Relaxed structures from a DFT study of the reaction Si3H8* → SiH3SiH2* + SiH3* on Si-terminated Mo3Si(110) precovered with 3.0 CO per nm²

They can include metastable forms and reference structures, such as a clean host or a free molecule. Learned potentials proposed many of the starting structures, and made any amorphous part.

A slab (C4Mo48O4Si24), relaxed in rev-vdW-DF2 with the first 32 atoms held:
80
Lattice="11.9807 0 0 -3.9936 11.2955 0 0 0 25" pbc="T T F"
Si 5.99 0 6
Si 9.984 1.412 6
Si 1.997 2.824 6
Si 5.99 4.236 6
Si -1.997 5.648 6
Si 1.997 7.06 6
Si 5.99 8.472 6
Si -1.997 9.884 6
Mo 0.499 0.706 6.865
Mo 3.494 0.706 6.865
Mo -0.499 3.53 6.865
Mo 8.486 3.53 6.865
Mo 4.493 6.354 6.865
Mo 7.488 6.354 6.865
Mo 0.499 9.178 6.865
Mo 3.494 9.178 6.865
Mo 7.987 0.706 7.729
Mo 5.99 2.118 7.729
Mo 3.994 3.53 7.729
Mo 1.997 4.942 7.729
Mo 0 6.354 7.729
Mo -1.997 7.766 7.729
Mo 7.987 9.178 7.729
Mo 5.99 10.589 7.729
Mo 1.498 2.118 8.594
Mo 10.483 2.118 8.594
Mo 6.489 4.942 8.594
Mo 9.485 4.942 8.594
Mo 2.496 7.766 8.594
Mo 5.491 7.766 8.594
Mo -1.498 10.589 8.594
Mo 1.498 10.589 8.594
Si 3.981 1.41 9.425
Si 7.999 2.826 9.425
Si -0.01 4.24 9.437
Si 3.99 5.661 9.428
Si 7.989 7.05 9.438
Si -0.002 8.481 9.438
Si 3.997 9.87 9.428
Si -3.984 11.291 9.437
Mo 9.458 0.597 10.317
Mo 6.555 0.798 10.312
Mo 5.425 3.438 10.312
Mo 2.523 3.639 10.317
Mo 1.401 6.305 10.313
Mo -1.457 6.429 10.32
Mo -2.536 9.102 10.32
Mo 6.586 9.227 10.313
Mo 0 2.118 11.148
Mo 5.981 6.332 11.149
Mo 2.006 9.199 11.149
Mo 2.006 0.726 11.16
Mo 9.974 3.509 11.16
Mo 7.97 4.911 11.151
Mo 3.994 7.766 11.157
Mo 0.018 10.62 11.151
Mo 4.448 2.068 12.115
Mo 7.533 2.167 12.115
Mo 3.555 5.035 12.068
Mo 4.432 10.496 12.068
Mo 8.388 7.614 12.236
Mo -0.401 7.916 12.237
Mo 0.402 4.81 12.265
Mo 7.585 10.72 12.265
Si 6.039 0.069 12.688
Si 9.932 1.351 12.684
Si 2.049 2.884 12.684
Si 5.942 4.166 12.688
Si -1.955 5.703 12.662
Si 1.952 6.978 12.661
Si 6.035 8.553 12.661
Si -2.038 9.828 12.662
C 0.51 4.796 14.288
C 8.367 7.596 14.26
C -0.379 7.93 14.261
C 7.479 10.729 14.288
O 0.547 4.776 15.443
O 8.343 7.571 15.415
O -0.354 7.952 15.416
O 7.442 10.746 15.443
